{"formula": "2D SiGeSeTe sheet with the SnS prototype structure, Si and Se on the upper face and Ge and Te on the lower face", "case": "relaxed from a polar initial structure", "xc": "PBEsol with spin-orbit coupling", "remark": "not checked against measurements; another form is lower than the polar one", "valence band maximum relative to the vacuum above (at 0.74 of the way from Γ to X) [eV]": -4.272, "conduction band minimum relative to the vacuum above (at 0.15 of the way from X to S) [eV]": -3.781}
{"formula": "bilayer of H-MoSeTe (Se-Mo-Te from the bottom) in AbA CbC stacking", "case": "stacking notation starts at the bottom, capitals mark anions", "xc": "optB86b-vdW", "remark": "not checked against measurements", "valence band maximum relative to the vacuum above [eV]": -4.422, "conduction band minimum relative to the vacuum above [eV]": -3.602}
{"formula": "1L-SnSe2 on polar 1L-Al2Se3 (α-In2Se3 type)", "case": "(1×1)/(1×1) cell, lattice mismatch taken up by the polar layer, its dipole and fourfold-coordinated side facing SnSe2", "xc": "rev-vdW-DF2", "remark": "not checked against measurements; rough, as the gap is nearly or fully closed", "valence band maximum relative to the vacuum above [eV]": -5.447, "conduction band minimum relative to the vacuum above [eV]": -5.442}
{"formula": "bilayer of MoSiGeN4 (N-Si-N-Mo-N-Ge-N from the bottom) in AbBcBbA CbBaBbC stacking", "case": "stacking notation starts at the bottom, capitals mark anions", "xc": "r2SCAN+rVV10", "remark": "not checked against measurements", "valence band maximum relative to the vacuum above (at Γ) [eV]": -5.813, "share of the valence band maximum on layer 1 from the bottom [%]": 2, "share of the valence band maximum on layer 2 from the bottom [%]": 98, "conduction band minimum relative to the vacuum above (at K) [eV]": -4.842, "share of the conduction band minimum on layer 1 from the bottom [%]": 100, "share of the conduction band minimum on layer 2 from the bottom [%]": 0.00}
{"formula": "AlInS3 quintuple layer of α-In2Se3 type (S-In-S-Al-S from the top)", "case": "initialized polar with the tetrahedrally coordinated metal underneath the octahedrally coordinated one, then relaxed", "xc": "HSE06 on r2SCAN+rVV10 geometries", "remark": "not checked against measurements; another form is lower than the polar one", "valence band maximum relative to the vacuum above (at Γ) [eV]": -7.538, "conduction band minimum relative to the vacuum above (at M) [eV]": -5.024}
{"formula": "a 6-layer stack of MoS2 in AbA BcB CaC BcB AbA BcB stacking", "case": "sites lettered from the bottom, anions in capitals", "xc": "rev-vdW-DF2", "remark": "not checked against measurements", "valence band maximum relative to the vacuum above [eV]": -5.495, "conduction band minimum relative to the vacuum above [eV]": -4.590}
{"formula": "NbOI2-structured monolayer NbOCl2", "case": "under -1% biaxial strain, relaxed from a polar initial structure", "xc": "PBEsol with spin-orbit coupling", "remark": "not checked against measurements", "valence band maximum relative to the vacuum above (at S) [eV]": -5.924, "conduction band minimum relative to the vacuum above (at Y) [eV]": -5.235}
{"formula": "AbC AbC-stacked SnSSe/PtSe2 heterobilayer with SnSSe on top, ordered S-Sn-Se from the bottom", "case": "stacking sequence read from the bottom up, capital letters denote anions, lattice-matched by strain", "xc": "rev-vdW-DF2 with spin-orbit coupling", "remark": "not checked against measurements; rough, as the gap is nearly or fully closed", "valence band maximum relative to the vacuum above (at 0.31 of the way from Γ to K) [eV]": -5.315, "share of the valence band maximum on layer 1 from the bottom [%]": 83, "share of the valence band maximum on layer 2 from the bottom [%]": 17, "conduction band minimum relative to the vacuum above (at M) [eV]": -5.226, "share of the conduction band minimum on layer 1 from the bottom [%]": 12, "share of the conduction band minimum on layer 2 from the bottom [%]": 88}
{"formula": "a parallel bilayer of WSi2N4 in AbBcBbA BcCaCcB stacking", "case": "under a vertical pressure of 2 GPa, sites lettered from the bottom, anions in capitals", "xc": "optB86b-vdW", "remark": "not checked against measurements", "valence band maximum relative to the vacuum above [eV]": -5.049, "conduction band minimum relative to the vacuum above [eV]": -3.216}
{"formula": "PtS2-supported PtSSe layer (S-Pt-Se upward) in AbC BaC registry", "case": "stacking sequence read from the bottom up, capital letters denote anions, lattice-matched by strain", "xc": "optB86b-vdW", "remark": "not checked against measurements", "valence band maximum relative to the vacuum above [eV]": -5.232, "conduction band minimum relative to the vacuum above [eV]": -4.397}
{"formula": "single-layer CuAlP2Se6 with the CuInP2S6 structure", "case": "polar-start relaxation, P pointing up", "xc": "r2SCAN", "remark": "not checked against measurements; another form is lower than the polar one", "valence band maximum relative to the vacuum above [eV]": -5.555, "conduction band minimum relative to the vacuum above [eV]": -3.819}
{"formula": "an SnS-type monolayer of SnGeSSe (Ge and S above, Sn and Se below)", "case": "relaxed from a polar start", "xc": "PBEsol", "remark": "not checked against measurements", "valence band maximum relative to the vacuum above [eV]": -4.760, "conduction band minimum relative to the vacuum above [eV]": -3.907}
{"formula": "GaS multilayer (N = 4) with stacking sequence (AbbA)(BaaB)(AccA)(CaaC)", "case": "stacking notation starts at the bottom, capitals mark anions", "xc": "rev-vdW-DF2 with spin-orbit coupling", "remark": "not checked against measurements", "valence band maximum relative to the vacuum above (at 0.10 of the way from Γ to K) [eV]": -5.933, "share of the valence band maximum on layer 1 from the bottom [%]": 13, "share of the valence band maximum on layer 2 from the bottom [%]": 36, "share of the valence band maximum on layer 3 from the bottom [%]": 38, "share of the valence band maximum on layer 4 from the bottom [%]": 14, "conduction band minimum relative to the vacuum above (at Γ) [eV]": -4.179}
{"formula": "bilayer of α-In2Se3-type Al2Te3 (fourfold side up) on α-In2Se3-type Al2Te3 (fourfold side down) in AbBcA BcAaB stacking", "case": "stacking notation starts at the bottom, capitals mark anions", "xc": "HSE06 on r2SCAN+rVV10 geometries", "remark": "not checked against measurements", "valence band maximum relative to the vacuum above (at 0.30 of the way from Γ to M) [eV]": -4.564, "share of the valence band maximum on layer 1 from the bottom [%]": 50, "share of the valence band maximum on layer 2 from the bottom [%]": 50, "conduction band minimum relative to the vacuum above (at 0.87 of the way from Γ to M) [eV]": -3.200, "share of the conduction band minimum on layer 1 from the bottom [%]": 50, "share of the conduction band minimum on layer 2 from the bottom [%]": 50}
{"formula": "bilayer of GaSe-type Ga2SSe (Se-Ga-Ga-S from the bottom) on PtSe2 in AbC BaaB stacking", "case": "stacking sequence read from the bottom up, capital letters denote anions, lattice-matched by strain", "xc": "LDA", "remark": "not checked against measurements", "valence band maximum relative to the vacuum above [eV]": -5.637, "conduction band minimum relative to the vacuum above [eV]": -4.589}
{"formula": "bilayer of GaSe-type Ga2SeTe (Te-Ga-Ga-Se from the bottom) on SnSe2 in AbC BccB stacking", "case": "stacking sequence read from the bottom up, capital letters denote anions, lattice-matched by strain", "xc": "optB86b-vdW", "remark": "not checked against measurements; rough, as the gap is nearly or fully closed", "valence band maximum relative to the vacuum above [eV]": -5.369, "conduction band minimum relative to the vacuum above [eV]": -5.400}